- beta-trisilicon tetranitride, H–P complex (H$_\text{i}$–P$_\text{Si}$), total magnetization (μB): 0 for q = +2, 1 for q = +1, metastable minimum for q = +1: HSE06 + one-dimensional multiphonon theory (remark: one charge is never the lowest (negative U); the pair isn't bound at some charges; from an extrapolated curve; near or past the s-wave limit, so it only shows fast capture; such values missed their lab check badly, and real capture can be far faster) direct nonradiative multiphonon electron capture cross section at T = 300 K, initial charge state +2 9.3e-13 cm², direct nonradiative multiphonon electron capture cross section at T = 150 K, initial charge state +2 1.6e-12 cm², direct nonradiative multiphonon electron capture cross section at T = 450 K, initial charge state +2 7.7e-13 cm², electron capture coefficient C$_n$ at 300 K by direct multiphonon capture, initial charge state +2 1.3e-05 cm³/s, E$_a$ of the electron capture cross section around 300 K, defect initially in charge state +2 -0.02 eV
- quartz (silicon(IV) oxide) (space group No. 154), interstitial O (O$_\text{i}$), total magnetization (μB): 1 for q = +1, 0 for q = 0, metastable minimum for q = +1: DD-r2SCAN + one-dimensional multiphonon theory with HSE06 coupling (remark: such values missed their lab check badly, and real capture can be far faster) σ$_p$ (direct multiphonon, 300 K, q = 0) 8.4e-17 cm²
- hexagonal gallium mononitride, Ga-on-N antisite defect (Ga$_\text{N}$), μ$_{tot}$(q = +1) = 3 μB, μ$_{tot}$(q = 0) = 2 μB: r2SCAN + one-dimensional multiphonon theory with HSE06 coupling (remark: from an extrapolated curve; other routes probably dominate; such values missed their lab check badly, and real capture can be far faster) direct nonradiative multiphonon electron capture cross section at T = 300 K, initial charge state +1 1.1e-16 cm²
- baddeleyite-type hafnium(IV) oxide, Ag interstitial (Ag$_\text{i}$), μ$_{tot}$(q = +1) = 0 μB, μ$_{tot}$(q = 0) = 1 μB: r2SCAN + one-dimensional multiphonon theory with HSE06 coupling (remark: one charge is never the lowest (negative U); from an extrapolated curve; near or past the s-wave limit, so it only shows fast capture; such values missed their lab check badly, and real capture can be far faster) direct nonradiative multiphonon electron capture cross section at T = 300 K, initial charge state +1 1.6e-13 cm²
- zincblende indium monophosphide, Li at the In position (Li$_\text{In}$), μ$_{tot}$(q = -1) = 1 μB, μ$_{tot}$(q = -2) = 0 μB: HSE06 + one-dimensional multiphonon theory (remark: from an extrapolated curve; near or past the s-wave limit, so it only shows fast capture; such values missed their lab check badly, and real capture can be far faster) σ$_p$ (direct multiphonon, 300 K, q = -2) 2.3e-12 cm², σ$_p$ (direct multiphonon, 150 K, q = -2) 4.3e-12 cm², σ$_p$ (direct multiphonon, 450 K, q = -2) 1.5e-12 cm², direct multiphonon hole capture coefficient at 300 K for the defect in charge state -2 3.3e-05 cm³/s, thermal activation energy of σ$_p$ near 300 K, hole capture by the defect in charge state -2 -0.03 eV
- 4H-carborundum, Be at the C position (Be$_\text{C}$), k configuration on the C sublattice, M(q = -1) = 1 μ_B, M(q = -2) = 0 μ_B: HISS + one-dimensional multiphonon theory with HSE06 coupling (remark: the same atoms are lower as another defect; such values missed their lab check badly, and real capture can be far faster) direct nonradiative multiphonon electron capture cross section at T = 300 K, initial charge state -1 3.7e-21 cm²
- disilicon dinitride oxide (space group No. 36), Si vacancy defect (Vac$_\text{Si}$), total magnetization (μB): 0 for q = 0, 1 for q = -1, metastable minimum for q = -1: HISS + one-dimensional multiphonon theory with HSE06 coupling (remark: one charge is never the lowest (negative U); other routes probably dominate; such values missed their lab check badly, and real capture can be far faster) σ$_p$ (direct multiphonon, 300 K, q = -1) 4.3e-21 cm²
- α-Al2O3 (space group R-3c), interstitial Ru, net spin 1 μB at charge +3 and 0 μB at charge +2, in a metastable form at charge +2: HSE06 + one-dimensional multiphonon theory (remark: from an extrapolated curve; the repulsion is overstated; such values missed their lab check badly, and real capture can be far faster) σ$_p$ (direct multiphonon, 300 K, q = +2) 7.3e-24 cm², σ$_p$ (direct multiphonon, 450 K, q = +2) 6.7e-23 cm², direct multiphonon hole capture coefficient at 300 K for the defect in charge state +2 5.8e-17 cm³/s, thermal activation energy of σ$_p$ near 300 K, hole capture by the defect in charge state +2 0.14 eV
- indium gallium zinc oxide (space group No. 10), Ag at the Ga position (Ag$_\text{Ga}$), ordered cation arrangement, net magnetization 1 μB (q = +1), 0 μB (q = 0): DD-r2SCAN + one-dimensional multiphonon theory with HSE06 coupling (remark: other routes probably dominate; such values missed their lab check badly, and real capture can be far faster) σ$_p$ (direct multiphonon, 300 K, q = 0) 1e-16 cm²
- diamond cubic Si (space group Fd-3m), Au on Si's site next to Sb on Si's site, net spin 2 μB at charge 0 and 1 μB at charge -1: r2SCAN + one-dimensional multiphonon theory with HSE06 coupling (remark: the spin is unsure; the carrier changes its orbital on the way; from an extrapolated curve; such values missed their lab check badly, and real capture can be far faster) direct nonradiative multiphonon electron capture cross section at T = 300 K, initial charge state 0 4.1e-16 cm²
- β-gallium sesquioxide (space group No. 12), Te at the O position (Te$_\text{O}$), O site with 3 Ga ligands, mean bond length 1.91 Å, net spin moment 0 μB when the charge is +6 and 1 μB when it is +5, metastable geometry at charge +6: HISS + one-dimensional multiphonon theory with HSE06 coupling (remark: it has rearranged away from the named sites; the same atoms are lower as another defect; one charge is never the lowest (negative U); an unsure charge correction; from an extrapolated curve; other routes probably dominate; such values missed their lab check badly, and real capture can be far faster) direct nonradiative multiphonon electron capture cross section at T = 300 K, initial charge state +6 4.1e-17 cm²
- monoclinic ZrO2 (space group P21/c), Re on Zr's site, net spin 1 μB at charge +2 and 2 μB at charge +1: DD-r2SCAN + one-dimensional multiphonon theory with HSE06 coupling (remark: the host also self-traps holes; from an extrapolated curve; such values missed their lab check badly, and real capture can be far faster) σ$_p$ (direct multiphonon, 300 K, q = +1) 7.6e-22 cm²